| Formula | Space group | Case | Theory | Remark | Result |
|---|---|---|---|---|---|
| ZrC | Fm-3m | K on Zr's site, rich limits set by the pure elements or spontaneous vacancies, ignoring other compounds | PBEsol on r2SCAN geometries | not checked against measurements | dissolution energy of K from bulk K (Zr-rich) 8.71 eV; dissolution energy of K from bulk K (C-rich) 7.74 eV |
| Al diffusion along the Rh(111)/N-terminated TiN(111) coincidence interface | - | near-coincidence 16:13 cell, rotated through 13.9°, TiN layer under -0.4% and -0.4% in-plane strain | GGA-PBEsol | the same calculation in r2SCAN missed its lab check; an idealized interface | vacancy-mediated migration barrier of substitutional Al on Rh sites along [-101], as an Al–vacancy pair 1.75 eV; vacancy-mediated migration barrier of substitutional Al on Rh sites along [1-21], as an Al–vacancy pair 1.75 eV |
| amorphous SiO2 with 4.1 OH per nm² | - | Mo atom (bonded to 5 Cl, and to O of the surface) of intact adsorbed MoCl5, coverage 0.69 per nm² | r2SCAN ΔSCF on r2SCAN+rVV10 geometries | its lab check passed, but had no case like this; one small patch, and a learned potential made the glass; the surface is metastable, as it has a lower form; its calibration, in a metal, may not carry over; about the mean of a spin-split line; less sure for a transition metal in a compound | Mo 3d5/2 core ionization energy (relative to the vacuum level of the surface with no adsorbate, calibrated using one experimental peak) 238.51 eV |
| extra Ni atom in organosilicate glass (SiCOH) whose bridges are one-quarter CH<sub>2</sub> | - | q = 0, mean over supercells | r2SCAN+rVV10 on r2SCAN geometries | not checked against measurements; the glass is a bond-switching model | E<sub>m</sub> (10 Å, from lowest-energy site) 1.33 eV |